{"formula": "monoclinic ZrO2", "sg": "P21/c", "case": "Cl on O's site next to Hf on Zr's site, charge 0, spin 1/2, on the O site with 3 Zr at a mean 2.09 Å, about C1 symmetry, nucleus: Zr with 7 O at 2.06 to 2.29 Å, 5.58 Å from the atom with the most spin", "xc": "DD-PBE0 on HSE06 geometries", "remark": "hardly checked against measurements for such a metal; much of the isotropic part may be the PAW potential's error; the isotropic part is numerically unsure by about 3 MHz; the orbital term is left out, and may be large; the isotropic part lacks core polarization", "⁹¹Zr isotropic hyperfine coupling constant [MHz]": -5.60}